[LC-ωPBE-D3(BJ)/SMD//B3LYP-D4] water-induced rupture of the Ge–Ge bond in the model SiGe cluster GeH(GeH3)(SiH3)-GeH3 in aqueous medium, direct mechanism in pure water, no adduct, 3 extra explicit H2O (remark: this method missed its lab check; a lower path may exist; ωB97M-V's barriers for Ge and SiGe are far above those from measured etch rates): maximum Gibbs energy rise from the reactants or any minimum to a later transition state at 25 °C = 188.7 kJ/mol, log10 of the pseudo-first-order Eyring rate constant per bond in s⁻¹ at 25 °C in pure water = -20.3